compound, symmetry, system, functional, remark, result
amorphous In-Ga oxide (In:Ga = 1:2), -, "O atom (bonded to 1 In and 2 Ga; 3.05 Å from the defect) at interstitial H (charge -1; as a hydroxyl; nearest metals Ga at 2.3 Å, Ga at 2.6 Å, Ga at 2.7 Å, In at 2.8 Å and Ga at 3.1 Å)", r2SCAN, "such values missed their lab check; a learned potential made the glass; metals trap two of the electrons, and in HSE06 such forms are almost never as stable as charge +1; includes a lasting rearrangement of the glass", ¹⁷O quadrupole coupling constant (C_Q) 5.28 MHz; quadrupolar asymmetry 0.56
the aqueous reaction H2O + Si(OH)3(OAl(OH)2(H2O)) → Si(OH)4 + Al(OH)3(H2O), -, "undissociated molecules at 1 mol/L in pure water, no explicit solvent", r²SCAN-D4/SMD//B3LYP-D4, checked against only a few measurements, ΔG of reaction (25 °C) 17.6 kJ mol⁻¹
alpha-aluminum oxide, R-3c, "O_i-Cl_O associate, charge +1, C1 symmetry, local vibrational mode: the only one, mainly a stretch of O-O", r2SCAN, "its lab check passed, but had no case like this; the structure may be metastable in r2SCAN", ν_harm 1142 cm-1; harmonic frequency ω with the defect oxygen atom labeled as ¹⁸O instead of ¹⁶O 1111 cm-1; harmonic wavenumber after ¹⁶O → ¹⁸O isotope substitution at an O site 1.42 Å from the defect O atom 1113 cm-1
"clean GaN(10-10), strained by +3.0% in its plane", -, "neutral C atom on N's site, 1.40 nm² cell", HSE06-D3(BJ)//r²SCAN+rVV10, r2SCAN+rVV10 missed its lab check, "E_seg (layer 6 → top layer), negative if favorable -0.88 eV; E_seg (layer 6 → layer 2), negative if favorable -0.65 eV; total-energy difference E_3rd layer − E_6th layer -0.45 eV; segregation energy to the 4th atomic layer from the 6th (negative = energetically favored) 0.12 eV"
amorphous Ga2O3, -, "Ga atom (bonded to 5 O; 3.14 Å from the defect) at interstitial H (charge -1; as H on metal; nearest metals Ga at 1.5 Å, Ga at 2.7 Å, Ga at 2.9 Å, Ga at 3.1 Å and Ga at 3.4 Å)", r2SCAN, such values missed their lab check; a learned potential made the glass; usually not the lowest form at this charge, ⁷¹Ga C_Q -6.5 MHz; quadrupolar asymmetry 0.77
the intermediate in the aqueous oxidation of the Si-H bond of Si(SiH3)F2-H (a cluster model of silicon) by H2O2, -, "3 further explicit waters, etchant at 1 mol/L, multistep oxidation; at this point: adduct", B3LYP-D4/C-PCM, -, interatomic distance r(Si-H) for the bond to the departing group 1.480 Å; silicon–oxygen distance in the new bond 1.837 Å; angle between the newly formed bond and the leaving-group bond 91 degrees
Σ9 (552)/(-1-12)[1-10] asymmetric tilt grain boundary in CsCl-type RhAl, -, -, r2SCAN, -, "largest interstitial site radius, taken to the nearest atomic centre rather than the atom's surface 2.12 Å"
Si2ON2 (disilicon dinitride oxide), Cmc21, Ru_Si, G0W0 from r²SCAN + r²SCAN relaxation energies, less sure for a partly filled d or f shell; the host's gap may be too narrow; not converged with the cell's size; not checked against measurements, (1+/0) CTL above the VBM 2.31 eV; (0/1-) CTL above the VBM 4.13 eV
C (carbon), Fd-3m, La_C, r²SCAN with HSE06 band edges, a charge may not be stable; this method missed its lab check, highest thermodynamically stable charge state 2 e
Ti(NH)Cl4* → Ti(NH)Cl3* + Cl* on N/Ti-terminated TiN(100), -, -, harmonic transition-state theory on RPBE//rev-vdW-DF2, -, "log10(k_f/s⁻¹) at 200 °C 8.0; log10(k_f/s⁻¹) at 300 °C 8.8; log10(k_f/s⁻¹) at 400 °C 9.4; log10(k_rev/s⁻¹) at 300 °C, per site at unit coverages 2.5"
reaction Ru(acac)* → Ru* + acac* on Al-terminated RuAl(100), -, acac: acetylacetonate, RPBE//rev-vdW-DF2, "no saddle, and the path may rise further; the top lies below the separated reactants or products", energy of the highest point on the proposed path relative to the adsorbed reactant 0.11 eV
amorphous HfO2 with 6.7 F per nm², -, "reaction Hf* + 4 F* + 2 Ga(NMe2)3(g) → Hf vacancy + HfF2(NMe2)2(g) + 2 GaF(NMe2)2(g) at a top Hf atom (originally bonded to 5 F and 1 O), 1.19 nm² cell", rev-vdW-DF2//r²SCAN+rVV10, "r2SCAN+rVV10 missed its lab check on which materials etch; one patch of a glass that a learned potential made; the surface is metastable, as it has a lower form", overall reaction energy per atom removed 4.18 eV
"(Sc, Cl) co-doped anatase TiO2 (1 Sc_Ti + 1 Cl_O in 8 f.u.)", -, "lowest arrangement found, stress-free, space group P1", r²SCAN+rVV10, not checked against measurements, avg. bond distance for Ti 1.942 Å; Ti effective coordination number 5.5; avg. bond distance for Sc 2.089 Å; Sc effective coordination number 5.8
ZrSi2, Cmcm, stoichiometric crystal, PBEsol + transition-state theory with r²SCAN vibrations, the same calculation in r2SCAN missed its lab check on diffusion in compounds; a lower path may exist, "Arrhenius activation energy of the b-axis net-transport diffusion coefficient (not the tracer one) of Si at 300 °C 2.89 eV; base-10 logarithm of the net-transport diffusion coefficient of silicon along [010], as distinct from its tracer value, in cm²/s at 100 °C -39.5; base-10 logarithm of the net-transport diffusion coefficient of silicon along [010], as distinct from its tracer value, in cm²/s at 300 °C -25.8; base-10 logarithm of the net-transport diffusion coefficient of silicon along [010], as distinct from its tracer value, in cm²/s at 400 °C -22.1"
an O vacancy in amorphous In-Zn oxide (In:Zn = 1:2), -, 156-atom sample no. 1, r2SCAN, a learned potential made the glass; not checked against measurements; the RPA puts such levels lower in energy, "(+2/0) charge transition level below the conduction band minimum, between the most stable site of each charge state -0.76 eV"
phosphosilicate glass with one P to eight Si (modelled as Si32P4O74), -, "reaction P=O + NH3 → P(NH2)-OH of one molecule with one P=O bond, lowest found in a search over such bonds", rev-vdW-DF2 on r²SCAN+rVV10 geometries, "barely checked against measurements; the glass is a bond-switching model; probably about 0.2 eV too low, to judge by coupled cluster on molecules", barrier height ΔE‡ relative to the infinitely separated molecule and glass 1.09 eV
tungsten cluster (n = 6) on a bare TiC(100) substrate, -, lowest flat-lying form, r²SCAN+rVV10, -, "shortest W-W distance in the cluster 2.37 Å; shortest distance to a surface C atom 1.97 Å; net Bader charge of the cluster 1.25 e; cluster-projected net spin moment, Hirshfeld scheme 3.4 μB; E_adh (vs. isolated cluster at its as-adsorbed geometry, positive if bound) 18.65 eV"
non-crystalline In–Ga–Zn oxide with [In]:[Ga]:[Zn] = 1:3:6, -, "Ga atom (bonded to 4 O at 1.82 to 1.88 Å), defect-free, quenched sample 1", r²SCAN with semicore states, such values missed their lab check; a learned potential made the glass, ⁷¹Ga C_Q -12.4 MHz
wurtzite zinc oxide, P63mc, "V_Zn-Li_Zn associate, in the lowest form on its migration path", r2SCAN, the pair may not be bound; a rival form or path lies close; not checked against measurements, "minimum principal component of the elastic dipole tensor, charge state -3, Fermi level at the valence band maximum (positive for expansion) -2.1 eV; middle eigenvalue of the elastic dipole tensor, charge state -3, E_F at the valence band maximum (positive for lattice expansion) -2.0 eV; P_1 in the -3 charge state for E_F = E_v (elastic dipole principal values ordered P_1 ≥ P_2 ≥ P_3, positive for dilatation of the crystal) -1.7 eV"
electron-impact fragmentation of CuCl(C2H4) gas into the cation Cu(C2H4)⁺ and the atomic anion Cl⁻, -, -, PBE0-D3(BJ)//ωB97X-D3(BJ), not checked against measurements, thermochemical threshold E_th(0 K) 7.50 eV
an isolated pair of neutral Tc atoms, -, "lowest electronic state found, spin-unrestricted", scalar-relativistic Hartree-Fock, unlike r2SCAN's, N↑ − N↓ at 1.8 Å separation 0.00
alpha-quartz silica, P3221, "N_O-C_O associate, charge +1", r2SCAN, such values missed their lab check, "defect-induced change in the 1s binding energy of one oxygen atom 2.6 Å from the center of the defect (initial-state model, relative to the perfect crystal) 1.27 eV; mean O 1s BE shift vs. defect-free bulk in the initial-state approximation (2 atoms 2.8 Å from the defect centre, lower-valued of 2 groups at this distance) 1.06 eV; initial-state O 1s core-level binding energy shift relative to the pristine crystal for an atom 2.8 Å from the defect center (higher value of 2 inequivalent site types at that distance) 1.20 eV; initial-state O 1s ΔBE referenced to the defect-free host (1 atom, distance to defect center 3.1 Å, algebraic minimum over 2 nonequivalent sites at that distance) 1.08 eV; initial-state O 1s core-level binding energy shift relative to the pristine crystal for an atom 3.1 Å from the defect center (higher value of 2 inequivalent site types at that distance) 1.16 eV; defect-induced change in the 1s binding energy of one oxygen atom 3.3 Å from the center of the defect (initial-state model, relative to the perfect crystal) 1.25 eV"
interstitial O in amorphous In-Ga-Zn-O with an In:Ga:Zn atomic ratio of 5:1:6, -, "charge 0, as a peroxide ion, with O bonded to Ga at 1.88 Å, In at 2.37 Å, and O bonded to Zn at 2.01 Å, Zn at 2.12 Å, In at 2.36 Å", r2SCAN, a learned potential made the glass, length of the O-O bond 1.519 Å; highest harmonic LVM wavenumber of the defect in a rigid host 828 cm-1; mean Bader charge on those oxygen atoms -0.73 e
non-crystalline In–Ga–Zn oxide with [In]:[Ga]:[Zn] = 4:2:3, -, "In atom (with a share of the trapped electrons; neighbours O at 2.08, 2.13, 2.23 and 2.52 Å; nearest metal Ga at 2.69 Å; 1.69 Å from the defect) at an O vacancy (charge 0; the missing O was bonded to 1 In, 1 Ga and 1 Zn; nearest metals Ga at 1.5 Å, In at 1.7 Å, Zn at 2.3 Å, In at 3.2 Å and Zn at 3.4 Å)", r2SCAN, "such values missed their lab check, which had only other elements; a learned potential made the glass", QCC C_Q for In-115 -351 MHz; quadrupolar asymmetry 0.39
gaseous InMe3(NHMe2), -, name: (dimethylamine)trimethylindium, ωB97M-V//ωB97X-D3(BJ), -, C 2p contribution to the orbital from which the electron is removed in vertical ionisation 76 %; In 5p contribution to the orbital from which the electron is removed in vertical ionisation 11 %; H 1s contribution to the orbital from which the electron is removed in vertical ionisation 5 %; C 2s contribution to the orbital from which the electron is removed in vertical ionisation 5 %; √⟨r²⟩ of the orbital emptied upon vertical ionization 2.1 Å
amorphous In-Ga-Zn oxide (In:Ga:Zn = 3:1:1), -, "O atom (neighbours Zn at 1.95 Å (which has 4 O), In at 2.14 Å (5 O), In at 2.17 Å (5 O), In at 2.33 Å (6 O); 2.84 Å from the defect) at an O vacancy (charge +1; the missing O was bonded to 3 In and 1 Zn; nearest metals In at 2.1 Å, In at 2.3 Å, Zn at 2.6 Å, In at 2.7 Å and Zn at 2.9 Å)", r2SCAN, a learned potential made the glass; it may ionize in a larger cell; this form is never the stable one in HSE06, s-like net spin within the atom's PAW radius 0.011 electrons; p-projected spin density integrated over the atomic PAW sphere 0.038 electrons
HfO2:Sr (3.12 cat%) in the monoclinic P21/c phase with compensating V_O on 1.56% of sites, -, "clamped to the polar phase's (001) plane at -2% biaxial strain, in its own lowest orientation, one quasi-random Hf31SrO63 cell", r²SCAN+rVV10, -, mean Bader charge on Sr atoms 1.59 e; mean Bader charge on Hf atoms 2.71 e; mean Bader charge on O atoms -1.36 e
the gas-phase dissociation AlH2Me → AlHMe + H, -, -, CCSD(T)//ωB97X-D3(BJ), not checked against measurements, bond cleavage energy at 0 K 3.62 eV
perovskite SrTiO3 with 1 Sc for Ti and 1 Ta for Ti in 8 formula units, -, "lowest arrangement found, stress-free, space group P1, pseudocubic axes a ≤ b ≤ c", PBEsol, "not checked against measurements; functionals give different space groups; the cell is polar, so this may be a frozen ferroelectric's response; omits the quantum motion that keeps real SrTiO3 non-polar; includes local shifts around the defects", ionic polarization calculated from formal charges 12.8 μC/cm²
"mono-H-terminated Si(111), one H per top-layer Si", -, "etch step (*Si)2SiCl2 → the surface without it + SiCl2(g) (SiCl2 leaving; once the site has reacted with 1 HCl), 1.15 nm² cell", RPBE//r²SCAN+rVV10, not checked against measurements, reaction energy excluding product desorption 1.83 eV
"clean, 2×1-reconstructed (001) face of germanium", -, "band of the rock of SiH3 bonded to Si (2 modes per cell) at the reacting site after the step Si2H6(g) → Si2H5* + H* (at neighbouring atoms of two dimers in one row (bare Ge and bare Ge)), 2.6 nm² cell", PBEsol, the product may have lower forms, intensity-weighted mean harmonic frequency 472 cm-1
solution-phase reaction H2O + SiH3(GeH3) → SiH2(OH)(GeH3) + H2 (solvent: water), -, "undissociated molecules at 1 mol/L in pure water, no explicit solvent", LC-ωPBE-D3(BJ)/SMD//B3LYP-D4, checked against only a few measurements, ΔG of reaction (25 °C) -45.7 kJ mol⁻¹